DFT (r2SCAN) predicts that the complex formed by a lithium substitutional on gallium and a boron substitutional on gallium in wurtzite GaN [P6_3mc, hexagonal] (charge -1, C1 symmetry, local vibrational mode: the 8th highest of 9, in a phonon gap) has a share of the mode's kinetic energy (on the defect's Li) of 0.27, a share of the mode's kinetic energy (on an N 1.96 Å from the defect's Li, the higher in share of 2 such) of 0.22, a share of the mode's kinetic energy (on an N 1.96 Å from the defect's Li, the lower in share of 2 such) of 0.11, a share of the mode's kinetic energy (on an N 1.97 Å from the defect's Li) of 0.03 and an angle of the motion from the c axis (for the defect's Li) of 21 degrees. DFT (r2SCAN) predicts that Mo at the Σ7(321)[-111] symmetric tilt GB in fcc Ir (solute coverage of 1.21 nm⁻²) (remark: this method missed its lab check; the solute's site lies off the boundary plane) has a segregation energy from its most stable site in bulk Ir (negative if bound) (most stable site) of -0.01 eV. LAK on r²SCAN geometries predicts that a Ga atom (bonded to 4 O; 1.99 Å from the defect) at an O vacancy (charge +2; the missing O was bonded to 2 Ga and 1 Zn; nearest metals Ga at 1.6 Å, Ga at 2.0 Å, Zn at 2.4 Å, Ga at 3.3 Å and Zn at 3.3 Å) in amorphous mixed oxide of indium, gallium and zinc in the atomic proportions 1:3:6 (remark: such values missed their lab check; a learned potential made the glass; includes a lasting rearrangement of the glass) has a quadrupole coupling C_Q of ⁷¹Ga of 18.9 MHz. PBE0-D3(BJ)//ωB97X-D3(BJ) (ωB97X-V for some structures) predicts that the gas-phase ligand exchange RuHF4 + AlH3 → RuH2F3 + AlH2F (remark: not checked against measurements; the saddle lies below the separated products; part of the path wasn't followed, so the barrier may be higher) has a transition-state enthalpy at 298 K (relative to the separated reactants, quartet path) of -136.8 kJ/mol. CCSD(T)//ωB97X-D3(BJ) predicts that the gas-phase dissociative ionization e⁻ + 4-MeOC6H4NH2 → C6H6NO⁺ (SMILES Nc1ccc([O])cc1) + CH3 + 2 e⁻ (parent molecule: 4-methoxyaniline) has a thermochemical threshold energy at 0 K of 9.39 eV. rev-vdW-DF2 gives a single hydrogen atom substituted into the copper lattice 3.6 Å beneath the (100) face (H at the side of the vacancy, vacancy formation included) (remark: this method missed its lab check on pure metals) a substitution energy (H taken from gaseous ½ H2, Cu returned to solid Cu) of 1.31 eV and a segregation energy (from the like site 5.4 Å deep, negative if this site is favored) of 0.03 eV. r²SCAN+rVV10 predicts that initially clean bixbyite Y2O3(111) with 1.5 O atoms per nm² each replaced by 2 Br (lateral cell area of 1.94 nm²) has a shift of the vacuum level from the unmodified surface (against the potential deep in the slab) of 1.04 eV. RPBE on r²SCAN geometries gives an V atom occupying an Ta site in amorphous Cu50Ta50 (site-averaged) (remark: not checked against measurements; a learned potential made the glass; only 2 sites gave a value; sites were chosen for an easy hop of the host's atom) a binding energy to a neighbouring Ta vacancy (positive if they attract) of -0.25 eV and a barrier to hop into a neighbouring Ta vacancy of 0.39 eV. r²SCAN+rVV10 gives a free-standing (100) film of 6 cation layers cut from β (C2/m) Ga2O3 (indexed on a 12.2 × 3.0 × 5.8 Å cell, 2×1 cell, bare, doped with 1 Sn for Ga and 1 N for O per 35 Å² cell, dopants in the outermost cation layer) (remark: this method missed its lab check) a segregation energy from the film's middle (negative if favorable) of 0.055 eV per Sn. optB88-vdW//rev-vdW-DF2 predicts that Al(CH3)2Cl adsorbed on Al/Ru-terminated RuAl(110) (remark: the same calculation in rev-vdW-DF2 missed its lab check; some starts fell apart, so it may be short-lived) has an adsorption energy (negative if bound) of -1.89 eV and a formation energy (against Al(s), CH4(g), HCl(g) and H2(g)) of -1.96 eV. HISS predicts that a silicon dangling bond back-bonded to three oxygen atoms near the interface of SiO2 with Si0.75Ge0.25(001) coherently strained to Si (3.6 Å into the amorphous SiO2 from interface 2, total charge 0, reaction: Si-H + NH3 → Si-NH2 + H2) (remark: one path at one site in one model; an end point may not be fully relaxed; not checked against measurements) has an energy of the transition state relative to the neutral passivated site alone and NH3 in the gas of 1.73 eV. harmonic transition-state theory on r²SCAN+rVV10//rev-vdW-DF2 predicts that the reaction Cu(iPr-amd)* → Cu* + iPr-amd* on Al-terminated θ-CuAl2(001) precovered with 0.5 iPr-amd per nm² (1.83 nm² cell, iPr-amd: N,N'-diisopropylacetamidinate) (remark: the same calculation in rev-vdW-DF2 missed its lab check on clean surfaces' barriers; the surface itself rearranges; the barrier may be far too high, as the top wasn't joined to the reactant; no saddle, as the path falls straight to the products; may be too fast, as any rise to the separated fragments isn't counted) has a log10 of the forward rate constant in s⁻¹ (200 °C) of 7.7, a log10 of the forward rate constant in s⁻¹ (300 °C) of 8.5, a log10 of the forward rate constant in s⁻¹ (400 °C) of 9.0 and a log10 of the reaction probability per collision from the gas (300 °C, if the layer doesn't block it) of 0.0.